formula; space group; functional; result
LaYS2F2; P4mm, #99; r2SCAN; "La-site V_zz 0.66 ×10²¹ V/m²; La-site field-gradient asymmetry parameter 0.00; La quadrupolar coupling magnitude 3.30 MHz; highest NQR transition frequency for La 0.708 MHz; Y-site V_zz 1.84 ×10²¹ V/m²; Y-site field-gradient asymmetry parameter 0.00"
PrNiSb2; P4/nmm, #129; r2SCAN; "Ni-site V_zz 0.63 ×10²¹ V/m²; Ni-site field-gradient asymmetry parameter 0.00; Ni quadrupolar coupling magnitude 2.45 MHz; highest NQR transition frequency for Ni 1.23 MHz"
Y3Rh4P4; Immm; r2SCAN; "Rh-site V_zz 4.16 ×10²¹ V/m²; Rh-site field-gradient asymmetry parameter 0.77"
TlAgCd2Cl8; P2/m, #10; r2SCAN+rVV10; "Tl-site V_zz 18.4 ×10²¹ V/m²; Tl-site field-gradient asymmetry parameter 0.11; Ag-site V_zz 1.10 ×10²¹ V/m²; Ag-site field-gradient asymmetry parameter 0.16; Cd-site V_zz 4.60 ×10²¹ V/m²; Cd-site field-gradient asymmetry parameter 0.53"